Calculated properties

At the transition-state theory on rev-vdW-DF2//r²SCAN+rVV10 level, the reaction NH3(g) → NH2* + H* (dissociative adsorption) at neighbouring atoms of two dimers in one row (bare Ge and bare Ge) on 2×1-reconstructed clean Si(001) (2.36 nm² surface cell) (remark: r2SCAN+rVV10 missed its lab check on barriers; a state with two lone dangling bonds may have a lower, spin-polarized form) shows a log10(rate/s⁻¹) per free site from the gas at 1 Torr, 400 °C of 1.4, a log10(rate/s⁻¹) per free site from the gas at 1 Torr, 600 °C of 1.6, a log10(rate/s⁻¹) per free site from the gas at 1 Torr, 800 °C of 1.7 and a log10(rate/s⁻¹) per free site from the gas at 1 Torr, 1000 °C of 1.9.
According to transition-state theory on r²SCAN+rVV10, the etch step (*O)2SiF2 + FNO(g) → (*O)SiF3 + *ONO (FNO breaking the Si-O back bond) on F-terminated α-quartz SiO₂(0001) (9.7 F/nm²) (1.44 nm² surface cell) (remark: this method missed its lab check on barriers; a lower path may exist) has a log10(r/s⁻¹) for barrier crossing per vacant site from the gas at 1 Torr and 25 °C of -7.3, a log10(r/s⁻¹) for barrier crossing per vacant site from the gas at 1 Torr and 250 °C of -4.0, a log10(r/s⁻¹) for barrier crossing per vacant site from the gas at 1 Torr and 600 °C of -2.0, a log10 of the rate constant in s⁻¹ for passage from the adsorbed state through the TS at 25 °C of -0.4 and a log10 of the rate constant in s⁻¹ for passage from the adsorbed state through the TS at 250 °C of 4.2.
According to transition-state theory on r²SCAN+rVV10, the etch step (*Si)3SiBr + Br2(g) → (*Si)2SiBr2 + *SiBr (Br2 breaking the Si-Si back bond) on Si(111):H (1 H per top Si) (1.15 nm² surface cell) (remark: this method missed its lab check on barriers; a lower path may exist) has a log10(r/s⁻¹) for barrier crossing per vacant site from the gas at 1 Torr and 25 °C of -17.2, a log10(r/s⁻¹) for barrier crossing per vacant site from the gas at 1 Torr and 250 °C of -9.0, a log10(r/s⁻¹) for barrier crossing per vacant site from the gas at 1 Torr and 600 °C of -4.5, a log10 of the rate constant in s⁻¹ for passage from the adsorbed state through the TS at 25 °C of -11.0, a log10 of the rate constant in s⁻¹ for passage from the adsorbed state through the TS at 250 °C of -1.1 and a log10 of the rate constant in s⁻¹ for passage from the adsorbed state through the TS at 600 °C of 4.2.
According to transition-state theory on ωB97M-V//r²SCAN+rVV10 with a CCSD(T) cluster correction, the reaction BCl3(g) + H* → BCl2* + HCl(g) (exchange with a surface group; the two bonds swap partners) at a surface Ge atom on H-passivated Ge(110) (1.36 nm² surface cell) (remark: not checked against measurements) has a log10(rate/s⁻¹) per free site from the gas at 1 Torr, 300 °C of -12.8, a log10(rate/s⁻¹) per free site from the gas at 1 Torr, 400 °C of -10.5, a log10(rate/s⁻¹) per free site from the gas at 1 Torr, 500 °C of -8.8, a common logarithm of the rate constant in s⁻¹ for the adsorbed reactant to cross the barrier at 300 °C of -4.7, a common logarithm of the rate constant in s⁻¹ for the adsorbed reactant to cross the barrier at 400 °C of -2.1 and a common logarithm of the rate constant in s⁻¹ for the adsorbed reactant to cross the barrier at 500 °C of -0.3.
According to transition-state theory on HSE06-D3(BJ)//r²SCAN+rVV10, the etch step *Hf + *OH + HF(g) → *Hf-F + H2O(g) (HF turning OH into H2O; once the site has reacted with 1 HF) on clean a-HfO₂ (1.19 nm² surface cell) (remark: not checked against measurements; one patch of a glass that a learned potential made; the products lie above the transition state) has a log10(rate/s⁻¹) per free site, from the gas at 1 Torr and 600 °C of 4.3, a lg(k/s⁻¹) at 25 °C, reactant already adsorbed of 10.2, a lg(k/s⁻¹) at 250 °C, reactant already adsorbed of 11.2 and a lg(k/s⁻¹) at 600 °C, reactant already adsorbed of 11.6.
According to transition-state theory on r²SCAN+rVV10, the etch step (*N)2(*NH)SiF + NH3(g) → (*N)2SiF(NH2)···*NH2 (NH3 adding across the Si-N back bond (to *NH)) on β-Si3N4(0001) with 6.0 NH2 and 6.0 NH per nm² (1.50 nm² cell) (remark: this method missed its lab check on barriers; a higher saddle may lie on the way) has a log10(r/s⁻¹) for barrier crossing per vacant site from the gas at 1 Torr and 25 °C of -29.7, a log10(r/s⁻¹) for barrier crossing per vacant site from the gas at 1 Torr and 250 °C of -16.1, a log10(r/s⁻¹) for barrier crossing per vacant site from the gas at 1 Torr and 600 °C of -8.7, a log10 of the rate constant in s⁻¹ for passage from the adsorbed state through the TS at 25 °C of -25.6, a log10 of the rate constant in s⁻¹ for passage from the adsorbed state through the TS at 250 °C of -10.1 and a log10 of the rate constant in s⁻¹ for passage from the adsorbed state through the TS at 600 °C of -1.8.
At the transition-state theory on rev-vdW-DF2//r²SCAN+rVV10 level, the etch step CF4(g) → CF3 (on 1 Ru) + F (on 3 Ru) (CF4 breaking its C-F bond) on adsorbate-free Ru(0001) (1.01 nm² surface cell) (remark: not checked against measurements) shows a log10(rate/s⁻¹) per free site, from the gas at 1 Torr and 25 °C of -20.4, a log10(rate/s⁻¹) per free site, from the gas at 1 Torr and 250 °C of -9.8, a log10(rate/s⁻¹) per free site, from the gas at 1 Torr and 600 °C of -3.9 and a lg(k/s⁻¹) at 25 °C, reactant already adsorbed of -12.2.
At the transition-state theory on RPBE//r²SCAN+rVV10 level, the reaction Sb(CH3)3(g) → Sb(CH3)2* + CH3* (dissociative adsorption; Sb(CH3)2 goes to the In atom and CH3 to the P atom) at the two atoms of one dimer (bare In and bare P) on (2×4) mixed-dimer phase of the bare InP(001) surface (2.77 nm² surface cell) (remark: r2SCAN+rVV10 missed its lab check on barriers) shows a log10(rate/s⁻¹) per free site from the gas at 1 Torr, 400 °C of -14.5, a log10(rate/s⁻¹) per free site from the gas at 1 Torr, 550 °C of -11.5, a log10(rate/s⁻¹) per free site from the gas at 1 Torr, 700 °C of -9.4 and a common logarithm of the rate constant in s⁻¹ for the adsorbed reactant to cross the barrier at 400 °C of -4.3.
At the transition-state theory on ωB97M-V//r²SCAN+rVV10 level, the ligand transfer F* + HCl → Cl* + HF, which hands Cl to the added Zr atom (originally bonded to 6 F) on β-ZrF₄(100) with one extra ZrF₄ unit (1.54 nm² surface cell) (remark: r2SCAN+rVV10 missed its lab check on barriers; the products lie above the transition state; the saddle may be that of another motion) shows a log10(rate/s⁻¹) per free site, from the gas at 1 Torr and 150 °C of 3.8, a log10(rate/s⁻¹) per free site, from the gas at 1 Torr and 250 °C of 3.4, a log10(rate/s⁻¹) per free site, from the gas at 1 Torr and 350 °C of 3.1, a lg(k/s⁻¹) at 150 °C, reactant already adsorbed of 9.4, a lg(k/s⁻¹) at 250 °C, reactant already adsorbed of 10.0 and a lg(k/s⁻¹) at 350 °C, reactant already adsorbed of 10.4.
According to transition-state theory on r²SCAN+rVV10, the etch step *TiF2 + HF(g) → *TiF2-F + H (on 1 O) (HF splitting its H-F bond) on fluorinated (110) surface of rutile TiO₂ carrying 5.2 F/nm² in terminal positions and 5.2 F/nm² in bridging positions (initial bond lengths of one Ti at the site: Ti–O 1.86, 1.90, 1.90, 2.02 Å and Ti–F 1.97, 1.97 Å, 1.15 nm² cell) (remark: not checked against measurements; sensitive to the slab's thickness; the surface is metastable, as it has a lower form) has a log10(rate/s⁻¹) per free site, from the gas at 1 Torr and 25 °C of -11.2, a log10(rate/s⁻¹) per free site, from the gas at 1 Torr and 250 °C of -5.6, a log10(rate/s⁻¹) per free site, from the gas at 1 Torr and 600 °C of -2.5, a lg(k/s⁻¹) at 25 °C, reactant already adsorbed of -6.1, a lg(k/s⁻¹) at 250 °C, reactant already adsorbed of 1.3 and a lg(k/s⁻¹) at 600 °C, reactant already adsorbed of 5.2.
According to transition-state theory on RPBE//r²SCAN+rVV10, the ligand transfer F* + SiCl4 → Cl* + SiFCl3, which hands Cl to the added Al atom (originally bonded to 5 F; already with 2 Cl in place of as many F) on alpha-AlF₃ (01-12) slab with one surplus AlF₃ formula unit on the surface (1.92 nm² surface cell) (remark: r2SCAN+rVV10 missed its lab check on barriers; a higher saddle may lie on the way; the barrier may be largely the molecule's release from another site; the products lie above the transition state) has a log10(rate/s⁻¹) per free site, from the gas at 1 Torr and 150 °C of -16.1, a log10(rate/s⁻¹) per free site, from the gas at 1 Torr and 250 °C of -12.8 and a log10(rate/s⁻¹) per free site, from the gas at 1 Torr and 350 °C of -10.5.
At the transition-state theory on rev-vdW-DF2//r²SCAN+rVV10 level, the reaction PH3(g) → PH2* + H* (dissociative adsorption; PH2 goes to the Ga atom and H to the P atom) at two bonded surface atoms (bare Ga and bare P) on clean GaP(110) (1.25 nm² cell) (remark: r2SCAN+rVV10 missed its lab check on barriers) shows a log10(r/s⁻¹) per free site from the gas at 1 Torr and 400 °C of -0.9, a log10(r/s⁻¹) per free site from the gas at 1 Torr and 550 °C of -0.2, a log10(r/s⁻¹) per free site from the gas at 1 Torr and 700 °C of 0.3, a lg(k/s⁻¹) for passage over the barrier from the adsorbed state at 400 °C of 4.2, a lg(k/s⁻¹) for passage over the barrier from the adsorbed state at 550 °C of 5.7 and a lg(k/s⁻¹) for passage over the barrier from the adsorbed state at 700 °C of 6.8.